Simulation summary

vapor-phase conversion of VOCl3 and SiH2Cl2 into VH(O)Cl2 and SiHCl3 by exchange of ligands | ωB97M-V//ωB97X-D3(BJ) (remark: not checked against measurements) | enthalpy barrier at 298 K with respect to the free reactants on the singlet potential energy surface 96.7 kJ/mol
MoO2Cl2(g) + CH3C(O)OH(g) → MoO2(CH3C(O)O)Cl(g) + HCl(g) | CCSD(T)//ωB97X-D3(BJ) (remark: the same calculation in ωB97M-V missed its lab check on activation energies; its basis overbinds saddles with such heavy atoms, so the barrier is probably too low) | enthalpy barrier at 298 K with respect to the free reactants on the singlet potential energy surface 16.0 kJ/mol